Simulation summary

Rh(CH2CHCH2)2(CH2CHCH) on the (100) surface of rhodium / RPBE//rev-vdW-DF2 (remark: the same calculation in rev-vdW-DF2 missed its lab check; a bond is so stretched that an adsorbate may be little more than its pieces; some starts fell apart, so it may be short-lived) / energy of formation from Rh(s), CH4(g) and H2(g): 10.06 eV
Ca-doped layered hexagonal ZnO (8.33% of cation sites, layers held flat), in-plane lattice fixed to that of wurtzite (0001) at +3% biaxial strain, one Zn44Ca4O48 special quasirandom structure / DFT-LDA (remark: not checked against measurements) / a lattice parameter: 3.328 Å / c-axis length: 4.598 Å